DFT results

formula  symmetry  theory  remark  result
CrTa2O6  P21/c  r²SCAN+U  -  abs(m_spin) on Cr (SOC) 3.06 μ_B
Ag3Zn2F8  C2/m  r2SCAN  -  magnetization M 0.08 Bohr magnetons per atom
MgRh2B2  I4/mmm  r2SCAN  -  single-crystal elastic constant C11 318 GPa; single-crystal elastic constant C12 197 GPa; single-crystal elastic constant C13 143 GPa; single-crystal elastic constant C33 267 GPa; single-crystal elastic constant C44 84.9 GPa; single-crystal elastic constant C66 189 GPa
Zr4Zn2N  Fd-3m  r2SCAN  metallic, and in good metals electrons carry most of the heat  B/G ratio 2.43; speed of sound (longitudinal) 5.46 km s⁻¹; transverse speed of sound 2.82 km s⁻¹; mean sound velocity vm 3.15 km s⁻¹; Debye temperature θD 364 K; theoretical minimum κL 0.93 W/m·K
Nd3Pt7Sb4  C2/m  r2SCAN  -  real relative permittivity (n² − k²) at 633 nm 5.5; ε2 at 633 nm 20
TlAgRhF6  P312  r2SCAN  -  average Bader volume per Tl atom 31.1 Å^3; average Bader volume per Ag atom 20.5 Å^3; average Bader volume per Rh atom 10.9 Å^3; average Bader volume per F atom 15.7 Å^3
Cs2CaPuO6  Fm-3m  r2SCAN  -  volume 17.2 A^3/atom
LaCu2Zn4  I4/mmm  r2SCAN  -  unscreened free-electron (Drude) plasma energy 4.95 eV; lowest of the three principal unscreened plasma energies 4.63 eV; energy of the lowest-lying plasmon 13.51 eV; Q_LSP (−ε′/ε″) at 633 nm 0.20; solar absorptance of an opaque sample 37 %; daylight transmission at 10 nm thickness 17 %